At the SevenNet-0 (machine-learned potential) level, Na2LiO9 (Imm2) (remark: doubtful: it relaxed to a cell whose proportions differ from the given one's by over 8%) shows an enthalpy of formation of -0.64 eV/atom.

According to r²SCAN, LaYIr2B2N2 (P4mm) has an enthalpy of formation of -1.25 eV/atom.

At the HSE06 level, In4NPAs2 (Amm2) shows an enthalpy of formation of -0.09 eV/atom.

At the PBEsol level, Sr2MgSe3 (P-3m1) shows an enthalpy of formation of -1.76 eV/atom.

According to MS1, TiNiC (P-62m) has an enthalpy of formation of -0.37 eV/atom.

According to PET-OMat-S (machine-learned potential), Mg3PCl3 (Pm) has an enthalpy of formation of -1.44 eV/atom.

At the SevenNet-0 (machine-learned potential) level, In3NPAs (P3m1) shows an enthalpy of formation of 0.06 eV/atom.

At the PET-MAD-S 1.6 (machine-learned potential) level, TlIn4IBr4 (Imm2) shows an enthalpy of formation of -0.82 eV/atom.

At the r²SCAN level, KAsTe2 (R3m) shows an enthalpy of formation of -0.47 eV/atom.

At the BEEF-vdW level, HfSnS2Se2 (Pm) shows an enthalpy of formation of -0.89 eV/atom.

At the r²SCAN level, MgHg4Te5 (I-4m2) shows an enthalpy of formation of -0.36 eV/atom.

According to HSE06, SnCdSe2 (P63mc) (remark: doubtful: it includes the strain energy of another functional's geometry) has an enthalpy of formation of -0.39 eV/atom.

At the RPA@r²SCAN level, TaMoCoPt (Pmmm) shows an enthalpy of formation of -0.30 eV/atom.

According to r²SCAN+rVV10, Ge3S2Se4 (P-3m1) has an enthalpy of formation of -0.22 eV/atom.

According to r²SCAN+D3(BJ), SbP5 (Cm) has an enthalpy of formation of 0.09 eV/atom.

At the SevenNet-0 (machine-learned potential) level, Ta2CrCo3 (R-3m) shows an enthalpy of formation of -0.23 eV/atom.

At the r²SCAN+D3(BJ) level, CsRb2AuF4 (Imm2) shows an enthalpy of formation of -2.25 eV/atom.

At the r²SCAN level, LaSc2In3Te6 (Cm) shows an enthalpy of formation of -1.06 eV/atom.

At the rVV10 level, Lu2PdAg (P4/mmm) shows an enthalpy of formation of -0.61 eV/atom.

According to vdW-DF-cx, Sr2OsGa (R3m) has an enthalpy of formation of -0.03 eV/atom.

According to HSE06, MgCd3Se4 (P-43m) (remark: doubtful: it includes the strain energy of another functional's geometry) has an enthalpy of formation of -0.92 eV/atom.

According to r²SCAN, VMo2S4 (C2/m) (remark: not the ground state) has an enthalpy of formation of -0.98 eV/atom.

According to LDA, Rb3AgI4 (Cmmm) (remark: doubtful: it includes the strain energy of another functional's geometry) has an enthalpy of formation of -1.33 eV/atom.

According to SCAN, CaFI (P4/nmm) (remark: doubtful: it includes the strain energy of another functional's geometry) has an enthalpy of formation of -3.12 eV/atom.